DFT results

At the RPBE level, tricopper silicide in P6₃/mmc (remark: +0.89 eV on another face) shows a ΔE(*O) − ΔE(*CO) (GGA-RPBE) of 0.56 eV.